Computed values

MgO in Fm-3m, complex of Mg-site Na and Mg-site Na, lowest formation energy configuration for each q
functional: HSE06
remark: the pair may not be bound; not checked against measurements
ε(1-/2-) − Ev: 0.98 eV
pressure derivative of the (-1/-2) level position above the valence-band maximum: 8 meV/GPa
d(EC − ET)/dp, -1/-2 level: 56 meV/GPa